{"formula": "F6SnSr", "sg": "R-3", "xc": "HSE06", "remark": "without LO-TO splitting", "highest phonon wavenumber at q = 0 (without LO–TO splitting) [cm-1]": 616}
{"formula": "Pb3S2SnTe2", "sg": "P3m1", "case": "at 6 GPa", "xc": "r2SCAN", "remark": "without LO-TO splitting", "highest phonon wavenumber at q = 0 (without LO–TO splitting) [cm-1]": 308}